In3AlN4 (P3m1), neutral In-on-Al antisite, 32-atom cell by HSE06@PBE -> calculated maximum gap around the Fermi energy 1.201 eV, calculated highest occupied to lowest unoccupied eigenvalue gap 1.201 eV
3C-SiC, neutral vacancy on the C sublattice, 32-atom simulation cell by DFT-PBEsol (remark: doubtful: the cell isn't fully relaxed) -> calculated maximum gap around the Fermi energy 1.470 eV, calculated highest occupied to lowest unoccupied eigenvalue gap 0.000 eV; vs observed: undoped SiC (3C, F-43m): band gap = 2.36 eV (298 K)
W3S5Te, sheet by DFT-PBEsol -> calculated maximum gap around the Fermi energy 1.805 eV, calculated highest occupied to lowest unoccupied eigenvalue gap 1.805 eV
monoclinic Ga3PAs2 (#8) by DFT-r2SCAN -> calculated maximum gap around the Fermi energy 1.295 eV, calculated highest occupied to lowest unoccupied eigenvalue gap 1.295 eV